First-principles data

r²SCAN gives Au$_{6}$InAl (space group No. 12) a mean Bader basin volume V$_{Bader}$ of Au of 20.4 Å^3, a mean Bader basin volume V$_{Bader}$ of In of 15.7 Å^3 and a mean Bader basin volume V$_{Bader}$ of Al of 6.8 Å^3.

r2SCAN+rVV10 predicts that SrLaCuSe$_{3}$ (space group No. 62) has a mean Bader basin volume V$_{Bader}$ of Sr of 19.1 Å^3, a mean Bader basin volume V$_{Bader}$ of La of 21.7 Å^3, a mean Bader basin volume V$_{Bader}$ of Cu of 14.3 Å^3 and a mean Bader basin volume V$_{Bader}$ of Se of 31.4 Å^3.

r²SCAN predicts that BaIn$_{2}$Sn$_{2}$ (space group No. 139) has a mean Bader basin volume V$_{Bader}$ of Ba of 30.7 Å^3, a mean Bader basin volume V$_{Bader}$ of In of 29.1 Å^3 and a mean Bader basin volume V$_{Bader}$ of Sn of 34.2 Å^3.

r²SCAN predicts that BaPdPtIn$_{5}$ (space group No. 44) has a mean Bader basin volume V$_{Bader}$ of Ba of 28.3 Å^3, a mean Bader basin volume V$_{Bader}$ of Pd of 23.6 Å^3, a mean Bader basin volume V$_{Bader}$ of Pt of 26.8 Å^3 and a mean Bader basin volume V$_{Bader}$ of In of 23.4 Å^3.

r²SCAN gives Ag$_{2}$Zn$_{7}$Al$_{2}$ (space group No. 12) a mean Bader basin volume V$_{Bader}$ of Ag of 19.0 Å^3, a mean Bader basin volume V$_{Bader}$ of Zn of 15.9 Å^3 and a mean Bader basin volume V$_{Bader}$ of Al of 11.7 Å^3.

r²SCAN predicts that Hf$_{4}$CuGa (space group No. 124) has a mean Bader basin volume V$_{Bader}$ of Hf of 18.7 Å^3, a mean Bader basin volume V$_{Bader}$ of Cu of 18.7 Å^3 and a mean Bader basin volume V$_{Bader}$ of Ga of 20.8 Å^3.

r²SCAN predicts that VMnFe$_{4}$ (space group No. 13) has a mean Bader basin volume V$_{Bader}$ of V of 10.7 Å^3, a mean Bader basin volume V$_{Bader}$ of Mn of 11.8 Å^3 and a mean Bader basin volume V$_{Bader}$ of Fe of 12.8 Å^3.

r2SCAN+rVV10 predicts that Rb2VTeSe2 (space group C2/m) has a mean Bader basin volume V$_{Bader}$ of Rb of 29.8 Å^3, a mean Bader basin volume V$_{Bader}$ of V of 11.9 Å^3, a mean Bader basin volume V$_{Bader}$ of Te of 55.0 Å^3 and a mean Bader basin volume V$_{Bader}$ of Se of 42.1 Å^3.

r2SCAN+rVV10 gives SrPd3Bi3 (space group P63/m) a mean Bader basin volume V$_{Bader}$ of Sr of 18.5 Å^3, a mean Bader basin volume V$_{Bader}$ of Pd of 22.3 Å^3 and a mean Bader basin volume V$_{Bader}$ of Bi of 29.8 Å^3.

r2SCAN+rVV10 gives Ba$_{3}$Pd$_{2}$P$_{2}$ (space group No. 71) a mean Bader basin volume V$_{Bader}$ of Ba of 27.9 Å^3, a mean Bader basin volume V$_{Bader}$ of Pd of 24.2 Å^3 and a mean Bader basin volume V$_{Bader}$ of P of 29.6 Å^3.

r²SCAN gives PZO (space group No. 140) a mean Bader basin volume V$_{Bader}$ of Pb of 20.5 Å^3, a mean Bader basin volume V$_{Bader}$ of Zr of 9.8 Å^3 and a mean Bader basin volume V$_{Bader}$ of O of 13.5 Å^3.

r²SCAN predicts that SrCu$_{2}$F$_{8}$ (space group No. 82) has a mean Bader basin volume V$_{Bader}$ of Sr of 16.3 Å^3, a mean Bader basin volume V$_{Bader}$ of Cu of 9.4 Å^3 and a mean Bader basin volume V$_{Bader}$ of F of 13.5 Å^3.

r²SCAN gives Na$_{15}$Sn$_{4}$ (space group No. 220) a mean Bader basin volume V$_{Bader}$ of Na of 13.4 Å^3 and a mean Bader basin volume V$_{Bader}$ of Sn of 89.3 Å^3.

r²SCAN gives WRh$_{9}$Ga$_{2}$ (space group No. 123) a mean Bader basin volume V$_{Bader}$ of W of 12.6 Å^3, a mean Bader basin volume V$_{Bader}$ of Rh of 14.7 Å^3 and a mean Bader basin volume V$_{Bader}$ of Ga of 11.1 Å^3.

r2SCAN+U gives Mo$_{2}$(PO$_{4}$)(P$_{2}$O$_{7}$) (space group No. 5) a mean Bader basin volume V$_{Bader}$ of Mo of 11.7 Å^3, a mean Bader basin volume V$_{Bader}$ of P of 2.8 Å^3 and a mean Bader basin volume V$_{Bader}$ of O of 15.6 Å^3.

r²SCAN predicts that triclinic F1 O4 Rb1 S1 (space group #2) has a mean Bader basin volume V$_{Bader}$ of Rb of 25.8 Å^3, a mean Bader basin volume V$_{Bader}$ of S of 3.8 Å^3, a mean Bader basin volume V$_{Bader}$ of O of 16.2 Å^3 and a mean Bader basin volume V$_{Bader}$ of F of 13.7 Å^3.

r²SCAN predicts that Ca$_{3}$OSe$_{2}$ (space group No. 15) has a mean Bader basin volume V$_{Bader}$ of Ca of 13.9 Å^3, a mean Bader basin volume V$_{Bader}$ of O of 17.4 Å^3 and a mean Bader basin volume V$_{Bader}$ of Se of 40.6 Å^3.

r²SCAN gives LiPd3Ga (space group Cmcm) a mean Bader basin volume V$_{Bader}$ of Li of 2.9 Å^3, a mean Bader basin volume V$_{Bader}$ of Pd of 17.9 Å^3 and a mean Bader basin volume V$_{Bader}$ of Ga of 12.1 Å^3.

r²SCAN gives Ba$_{2}$AgZn$_{5}$ (space group No. 63) a mean Bader basin volume V$_{Bader}$ of Ba of 27.4 Å^3, a mean Bader basin volume V$_{Bader}$ of Ag of 30.9 Å^3 and a mean Bader basin volume V$_{Bader}$ of Zn of 21.3 Å^3.

r2SCAN+rVV10 gives CuAlP2Se6 (space group R3) a mean Bader basin volume V$_{Bader}$ of Cu of 16.3 Å^3, a mean Bader basin volume V$_{Bader}$ of Al of 6.0 Å^3, a mean Bader basin volume V$_{Bader}$ of P of 15.1 Å^3 and a mean Bader basin volume V$_{Bader}$ of Se of 29.6 Å^3.

r2SCAN+rVV10 predicts that Ca$_{3}$AsP (space group No. 14) has a mean Bader basin volume V$_{Bader}$ of Ca of 15.4 Å^3, a mean Bader basin volume V$_{Bader}$ of As of 44.9 Å^3 and a mean Bader basin volume V$_{Bader}$ of P of 40.8 Å^3.

r²SCAN predicts that Y$_{5}$ScAl$_{3}$ (space group No. 189) has a mean Bader basin volume V$_{Bader}$ of Y of 19.7 Å^3, a mean Bader basin volume V$_{Bader}$ of Sc of 18.0 Å^3 and a mean Bader basin volume V$_{Bader}$ of Al of 38.6 Å^3.

r2SCAN+rVV10 predicts that CsEuTaS$_{4}$ (space group No. 11) has a mean Bader basin volume V$_{Bader}$ of Cs of 38.8 Å^3, a mean Bader basin volume V$_{Bader}$ of Eu of 20.3 Å^3, a mean Bader basin volume V$_{Bader}$ of Ta of 14.2 Å^3 and a mean Bader basin volume V$_{Bader}$ of S of 33.9 Å^3.

r²SCAN predicts that Li3LuSb2 (space group P-3m1) has a mean Bader basin volume V$_{Bader}$ of Li of 3.8 Å^3, a mean Bader basin volume V$_{Bader}$ of Lu of 16.9 Å^3 and a mean Bader basin volume V$_{Bader}$ of Sb of 47.9 Å^3.

r2SCAN+rVV10 predicts that C36H30I2P2Pd (space group P-1) has a mean Bader basin volume V$_{Bader}$ of Pd of 22.4 Å^3, a mean Bader basin volume V$_{Bader}$ of C of 11.7 Å^3, a mean Bader basin volume V$_{Bader}$ of P of 10.2 Å^3, a mean Bader basin volume V$_{Bader}$ of H of 6.7 Å^3 and a mean Bader basin volume V$_{Bader}$ of I of 48.3 Å^3.

r²SCAN predicts that Nb$_{6}$Cr$_{5}$Fe (space group No. 71) has a mean Bader basin volume V$_{Bader}$ of Nb of 15.5 Å^3, a mean Bader basin volume V$_{Bader}$ of Cr of 13.8 Å^3 and a mean Bader basin volume V$_{Bader}$ of Fe of 15.2 Å^3.

r²SCAN predicts that Sc$_{4}$Pd$_{5}$Au (space group No. 12) has a mean Bader basin volume V$_{Bader}$ of Sc of 10.5 Å^3, a mean Bader basin volume V$_{Bader}$ of Pd of 21.7 Å^3 and a mean Bader basin volume V$_{Bader}$ of Au of 23.5 Å^3.

r2SCAN+rVV10 predicts that NaGaSiSe$_{4}$ (space group No. 63) has a mean Bader basin volume V$_{Bader}$ of Na of 9.4 Å^3, a mean Bader basin volume V$_{Bader}$ of Ga of 14.6 Å^3, a mean Bader basin volume V$_{Bader}$ of Si of 8.4 Å^3 and a mean Bader basin volume V$_{Bader}$ of Se of 36.2 Å^3.

r²SCAN predicts that Ca$_{2}$Ga$_{3}$ (space group No. 43) has a mean Bader basin volume V$_{Bader}$ of Ca of 15.1 Å^3 and a mean Bader basin volume V$_{Bader}$ of Ga of 27.9 Å^3.

r²SCAN predicts that calcium thiosilicate (space group No. 62) has a mean Bader basin volume V$_{Bader}$ of Ca of 13.8 Å^3, a mean Bader basin volume V$_{Bader}$ of Si of 5.8 Å^3 and a mean Bader basin volume V$_{Bader}$ of S of 34.7 Å^3.

r²SCAN gives TaNi$_{3}$S$_{4}$ (space group No. 215) a mean Bader basin volume V$_{Bader}$ of Ni of 13.4 Å^3, a mean Bader basin volume V$_{Bader}$ of Ta of 12.7 Å^3 and a mean Bader basin volume V$_{Bader}$ of S of 25.0 Å^3.

r²SCAN gives Ba$_{12}$MgAu$_{6}$ (space group No. 204) a mean Bader basin volume V$_{Bader}$ of Ba of 39.4 Å^3, a mean Bader basin volume V$_{Bader}$ of Mg of 74.4 Å^3 and a mean Bader basin volume V$_{Bader}$ of Au of 42.7 Å^3.